DFT results

When the reaction AlI3* → AlI2* + I* on Al-terminated Al3Ti(110) precovered with 3.6 N(CH3)2 per nm² (1.4 nm² cell) is calculated with harmonic transition-state theory on optB88-vdW//rev-vdW-DF2 (remark: the same calculation in rev-vdW-DF2 missed its lab check on clean surfaces' barriers; the layer rearranges into a higher form than its reference, and a lower one may exist; the barrier may be too high, as the path starts above the reactants' lowest state; the saddle has no imaginary mode on a rigid slab; may be too fast, as any rise to the separated fragments isn't counted), the decadic logarithm of the forward rate coefficient in s⁻¹ at 200 °C is 0.3, the decadic logarithm of the forward rate coefficient in s⁻¹ at 300 °C is 2.3 and the decadic logarithm of the forward rate coefficient in s⁻¹ at 400 °C is 3.7.

We ran HSE06 on Fe on Mg's site in MgO in Fm-3m (charge +1, spin 5/2, about Oh symmetry, nucleus: Fe with 6 O at 2.05 Å, part of the defect and with the most spin) and found that its net spin within the atom's Voronoi cell is 4.268 electrons, its PAW-sphere s spin population of the atom is 0.011 electrons, its p-projected spin magnetization within the atom's PAW sphere is 0.015 electrons and its d-projected spin magnetization within the atom's PAW sphere is 4.206 electrons.

When yttrium-site aluminum next to yttrium-site silicon (AlY–SiY) in cubic yttrium oxide in Ia-3 (ground-state configuration in each charge state) is calculated with DD-r2SCAN (remark: not checked against measurements), the charge-state +1 relaxation volume, Fermi level pinned to the valence band edge is -26.2 Å3, the relaxation volume ΔV_rel of the +1 charge state, Fermi energy at the conduction band edge is -21.6 Å3, the (dE_f/dε_∥)_min over orientations, (001) biaxial strain, tension positive, q = +1, EF = E_VBM is 195 meV/%, the biaxial strain coefficient of the defect formation energy ((001) plane, tensile positive), highest value over all orientations, charge state +1, Fermi energy at the valence-band edge is 370 meV/%, the rate of change of the formation energy with uniaxial-stress tensile strain along [110], q = +1, Fermi energy at the valence band edge, lowest value over orientations is 24 meV/% and the max. dE_f/dε over orientations (uniaxial stress ∥ [110], tensile ε > 0, q = +1, EF = E_VBM) is 198 meV/%.

When amorphous indium gallium zinc oxide (In:Ga:Zn = 2:3:1 in atomic ratio) with interstitial hydrogen (174-atom supercell, sample 5) is calculated with r2SCAN + transition-state theory (remark: a learned potential made the glass; the activation energy is too high, to judge by measurements), the common logarithm of the pre-exponential diffusion constant D₀ in cm² s⁻¹, charge state +1, 100 to 400 °C is -1.4.

We ran HSE06 on La on Al's site next to Zr on Al's site in α-Al2O3 in R-3c (charge 0, spin 1/2, about C3 symmetry, nucleus: La with 9 O at 2.15 to 2.95 Å, part of the defect, 3.04 Å from the atom with the most spin) and found that its net spin within the atom's Voronoi cell is 0.089 electrons, its PAW-sphere s spin population of the atom is 0.001 electrons, its p-projected spin magnetization within the atom's PAW sphere is 0.002 electrons, its d-projected spin magnetization within the atom's PAW sphere is 0.044 electrons and its f-orbital spin population in the atom's PAW sphere is 0.029 electrons.

When the reaction Cu(hfac)(cod)* → Cu(hfac)* + cod* on Al-terminated θ-CuAl2(001) precovered with 3.8 C2H5 per nm² (1.83 nm² cell, cod: 1,5-cyclooctadiene, hfac: hexafluoroacetylacetonate) is calculated with rev-vdW-DF2 (remark: this method missed its lab check on clean surfaces' barriers; the surface itself rearranges; the layer rearranges into a higher form than its reference, and a lower one may exist; it binds differently on the clean surface; further bonds break past the saddle), the ETS(covered) − ETS(clean), both relative to the gas phase is 0.54 eV.

We ran r2SCAN+rVV10 on the band of the antisymmetric Si-N stretch of NH bonded to two Si (one mode per cell) at the reacting site after the step N-H* + SiMe3(NMe2) → N-SiMe3* + HNMe2 on β-Si3N4(10-10) functionalized with NH2 at 4.5/nm² and NH at 4.5/nm² (cell area 1.3 nm²) (remark: the product may have lower forms) and found that its ⟨d⟩ of the stretching bonds is 1.733 Å and its longitudinal interatomic force constant (Cartesian IFC) of the bond is 18.2 eV/Å².

We ran r2SCAN+rVV10 on r2SCAN geometries on an excess Fe atom dissolved in fluorosilicate glass (SiOF) at 7% F (averaged over cells with only the lowest-energy site of each counted) (remark: not checked against measurements; the glass is a bond-switching model; inside a band) and found that its (+2/+3) CTL above the VBM is -1.32 eV.